PBEsol gives the band of the bend of OH bonded to Hf (the lower in wavenumber of 2 such; one mode per cell) at the reacting site after the step O-Hf(C5H5)(OH)2* + H2O → O-Hf(OH)3* + CpH (earlier: HfCp(NMe2)3 binds at O-H and loses NMe2 as HNMe2, then H2O replaces the grafted group's NMe2 with OH, releasing HNMe2 (twice)) on (101)-oriented alpha-cristobalite SiO2 with 4.9 Q3 Si-OH surface sites per nm² (cell area 1.6 nm²) (remark: not checked against measurements; the product may have lower forms; rough, from few k-points) an IIR per cell (in-plane, x + y) of 150 km/mol.